Simulation summary

[rVV10] Lu2YF3Br6 (C2/m, no. 12), +1% strain applied along the [001] axis: V/N = 28 Å³/atom
[mBEEF] Mo2ZrN3 (P4/nmm, no. 129): V/N = 11 Å³/atom
[WC] Bi2Ni (C2/m, no. 12), P = 0.5 GPa: V/N = 23 Å³/atom
[DFT-LDA] Na2KH3 (Immm, no. 71): V/N = 16 Å³/atom
[DFT (PBEsol)] ZrSrAs2O8 (C2/m, no. 12), P = 12 GPa: V/N = 12 Å³/atom
[DFT-LDA] SrAuGa3 (I4mm): V/N = 20 Å³/atom
[rVV10] Pd2PtTeS5 (Cm): V/N = 20 Å³/atom
[DFT-LDA] SnZnTe2 (R3m): V/N = 30 Å³/atom